Calculations on an O atom (neighbours Ga at 1.86 Å (which has 4 O), Ga at 1.87 Å (3 O), Zn at 2.10 Å (5 O); 3.18 Å from the defect) at an O vacancy (charge +1; the missing O was bonded to 2 Ga and 1 Zn; nearest metals Ga at 1.7 Å, Zn at 2.6 Å, Zn at 3.1 Å, Ga at 3.2 Å and Zn at 3.5 Å) in amorphous oxide with a metal composition of In:Ga:Zn = 1:3:6 with HSE06 on r2SCAN geometries (remark: a learned potential made the glass; this form is never the stable one in HSE06) yield a net s spin on the atom (in its PAW sphere) of 0.008 electrons and a net p spin on the atom (in its PAW sphere) of 0.042 electrons.
With rev-vdW-DF2 with spin-orbit coupling, we obtain for a 5-layer stack of MoSe2 in AbA BcB CaC AbA BcB stacking (sites lettered from the bottom, anions in capitals) (remark: not checked against measurements) a mean electrostatic potential at layer 2's atoms minus layer 1's (from the bottom) of -43.5 mV, a mean electrostatic potential at layer 3's atoms minus layer 2's (from the bottom) of -54.6 mV, a mean electrostatic potential at layer 4's atoms minus layer 3's (from the bottom) of -54.8 mV and a mean electrostatic potential at layer 5's atoms minus layer 4's (from the bottom) of -63.2 mV.
Calculations on the dissociative attachment process e + FeBr(CO) → Br⁻ + Fe(CO) in the gas phase with ωB97M-V//ωB97X-D3(BJ) (remark: not checked against measurements; a ground state's spin is unsure) yield a thermochemical threshold energy at 0 K of 1.13 eV.
With rev-vdW-DF2, we obtain for the reaction Ru(EtCp)* + O* → Ru(cyclo[C(CHCH3)CHCHCHCH])* + OH* on Ru(0001) (remark: this method missed its lab check; the barrier may be too low, as DFT didn't follow the whole path) an activation barrier from the separately adsorbed reactants of 1.49 eV.
Calculations on the gas-phase dissociative ionization e⁻ + Ru(CO)3(py) → Ru(CO)2(py)⁺ + CO + 2 e⁻ (py: pyridine) with PBE0-D3(BJ)//ωB97X-D3(BJ) (remark: not checked against measurements) yield a thermochemical threshold energy at 0 K of 8.02 eV.
With PBEsol + Boltzmann transport, we obtain for Os2Al3-type Ru2Al3(110) with one adsorbed C atom per cell (155 Å² surface cell) (remark: the same calculation in r2SCAN missed its lab check on pure metals) a diffuseness 1 - p of electron scattering (share of drift momentum lost, 0 if specular) of 0.492, an added resistivity times thickness per surface of a thick film (averaged over current directions) of 24.35 μΩ cm nm, an added resistivity times thickness per surface of a thick film (current along [1-10]) of 19.51 μΩ cm nm, an added resistivity times thickness per surface of a thick film (current along [001]) of 29.22 μΩ cm nm, a diffuse-scattering cross-section per defect of 15.5 Å² and a rise in resistivity times thickness over the clean surface's, scaled to one defect per nm² of 7.67 μΩ cm nm.
With ωB97M-V//ωB97X-D3(BJ), we obtain for the gas-phase dissociative ionization e⁻ + BF3(thf) → BF2(thf)⁺ + F + 2 e⁻ (thf: tetrahydrofuran) (remark: not checked against measurements) a thermochemical threshold energy at 0 K of 11.97 eV.
Calculations on an O atom (bonded to 2 In, 1 Ga and 1 Zn; to 2 In and 1 Ga without the defect; 3.34 Å from the defect) at an O vacancy (charge 0; the missing O was bonded to 3 In and 1 Zn; nearest metals In at 1.8 Å, Zn at 1.8 Å, In at 2.2 Å, In at 2.9 Å and Zn at 3.7 Å) in amorphous oxide with a metal composition of In:Ga:Zn = 1:1:2 with r²SCAN (remark: such values missed their lab check; a learned potential made the glass) yield a quadrupole coupling C_Q of ¹⁷O of 4.05 MHz and a field-gradient asymmetry η of 0.37.
Calculations on the etch step (*Si)3SiH + Cl2(g) → (*Si)3SiCl + HCl(g) (Cl2 replacing H) on Si(111) with one H bonded to every outermost Si atom (A = 1.15 nm² per surface cell) with r2SCAN+rVV10 yield a length of the new Si-Cl bond in the product of 2.09 Å.
Calculations on an adsorbed copper cluster of 3 atoms on clean NiAl(110) (lowest-energy structure found, unreacted with the surface) with r2SCAN+rVV10 (remark: this method missed its lab check) yield a binding energy per atom against isolated adatoms (positive if bound) of 0.11 eV, an energy to detach one atom as an isolated adatom of 0.21 eV, an energy per atom relative to the bulk metal of 0.56 eV and a binding energy per atom against free atoms (positive if bound) of 3.57 eV.
With optB88-vdW//rev-vdW-DF2, we obtain for the reaction AlH2(Cp)* → AlH2* + (Cp)* on Al/Co-terminated CoAl(110) (remark: the same calculation in rev-vdW-DF2 missed its lab check; the program warned about an electronic state) an activation barrier from the adsorbed reactant of 0.62 eV and an energy of the transition state relative to the gas-phase reactant of -2.96 eV.
With r2SCAN-D4/SMD//B3LYP-D4 with 12 explicit outer waters, we obtain for the substitution step from [Hf(OH)4(H2O)2] + C2H5NO2 to [Hf(C2H5NO2)(OH)4(H2O)] + H2O in water (ligand, in any protonation state: glycinate) (remark: not checked against measurements, and ωB97M-V/SMD's mean absolute error on binding constants is 1.8 log units) a log10 of the equilibrium constant at 25 °C of 1.2.
With ωB97M-V//ωB97X-D3(BJ), we obtain for the gas-phase dissociation Nb(O)Me3 → Nb(O)Me2 + CH3 (remark: not checked against measurements) a bond dissociation energy at 0 K of 3.09 eV.
Calculations on oxygen hopping between interstitial positions in 4H-SiC (path: the lowest for long-range travel within one plane, charge -2) with DD-r2SCAN (remark: not checked against measurements) yield a migration barrier of 3.40 eV and a migration volume (positive if pressure raises the barrier) of 1.8 Å³.
With r2SCAN + Landauer transport, we obtain for the Σ5 (110)/(7-10)[001] asymmetric tilt grain boundary in bcc Nb (remark: this method missed its lab check; may depend on the cell's size) a specific resistance of 0.637 fΩ m², a mean electron reflection probability (incident from the (110) grain) of 54.1 %, a mean electron reflection probability (incident from the (7-10) grain) of 55.4 % and a Landauer conductance per area of 0.8603 ×10¹⁵ S/m².
With HSE06 on r2SCAN geometries, we obtain for the four-layer cubic inclusion on (0001) in InP (space group P6_3mc) (two interfaces together, periodic repeat of 55 Å) (remark: not checked against measurements; a shift away from the gap comes only from the repetition) a calculated band gap narrowing of 0.027 eV, a valence band edge relative to the perfect crystal's of -0.005 eV and a conduction band edge relative to the perfect crystal's of -0.032 eV.
With ωB97M-V//ωB97X-D3(BJ), we obtain for the gas-phase dissociation AlMe(NH3)⁺ → Al(NH3) + CH3⁺ (remark: not checked against measurements; a structure keeps a stray imaginary mode) a dissociation energy at 0 K of 6.47 eV.
With r2SCAN+rVV10, we obtain for one Li atom on suspended single-layer 1H-MoS2 with two vertically aligned S vacancies, one per face (relaxed adsorption geometry) (remark: this method missed its lab check) a distance from the sheet's mid-plane of 2.54 Å.
Calculations on the fourth transition state in the aqueous cleavage of the Si-O bond of Si(OSiH3)(OH)2-OSiH3 (a cluster model of SiO2) by water (3 further explicit waters, in pure water, associative path; at this point: Si-O breaks) with ωB97M-V/SMD//B3LYP-D4 yield a Si-O Wiberg bond order (bond to the leaving group) of 0.20, an intrinsic atomic orbital charge on the central Si of 1.91 e and an intrinsic atomic orbital charge on the leaving O of -0.87 e.
With optB88-vdW//r2SCAN+rVV10, we obtain for 3-hexyne adsorbed on bare Cu(111) (0.88 nm² cell) (remark: not checked against measurements) a molecular adsorption energy (negative if bound) of -1.36 eV.
Calculations on t-HfO2:La (P42/nmc) with 12.5% La on the cation sublattice and 3.12% charge-compensating V_O on the O sublattice (epitaxially strained to the (111) plane of the polar phase at +2% biaxial strain, in its own lowest-energy orientation, single Hf28La4O62 SQS) with r²SCAN (remark: the same calculation in r2SCAN+rVV10 missed its lab check; the tetragonal cell is distorted, and is tetragonal only on average) yield a mean static permittivity (at fixed strain) of 26.2, a static permittivity normal to the film (at fixed strain, with its fourfold axis at about 55° to the film's normal) of 23.5, a lowest principal static permittivity (at fixed strain) of 23.3, a middle principal static permittivity (at fixed strain) of 25.1 and a highest principal static permittivity (at fixed strain) of 30.2.
With binary-encounter-Bethe (BEB) theory on Hartree-Fock orbitals with an ωB97M-V threshold, we obtain for gaseous Si(NMe2)3(OMe) (name: tris(dimethylamino)(methoxy)silane) (remark: not checked against measurements) a total electron-impact ionization cross section at 8 eV of 0.0121 Å², a total electron-impact ionization cross section at 10 eV of 0.465 Å², a total electron-impact ionization cross section at 12 eV of 1.32 Å², a total electron-impact ionization cross section at 15 eV of 3.35 Å², a total electron-impact ionization cross section at 20 eV of 9.29 Å² and a total electron-impact ionization cross section at 30 eV of 18.9 Å².
Calculations on an extra Ir atom in amorphous Pd78Cu6Si16 (relaxed from the largest voids, mean over sites) with RPBE on r2SCAN geometries (remark: the same calculation in r2SCAN missed its lab check; a learned potential made the glass; single hops understate the barrier to diffusion) yield a barrier of the easiest single hop of 0.89 eV.
Calculations on an N atom (bonded to 2 H and C, and to Rh of the surface) of intact adsorbed aniline on bare (111)-oriented rhodium surface (adsorbed at an areal density of 1.01/nm²) with RPBE ΔSCF on r2SCAN+rVV10 geometries (remark: its lab check passed, but had no case like this) yield a core-level N 1s binding energy (from the Fermi level, calibrated to one measured line) of 400.26 eV.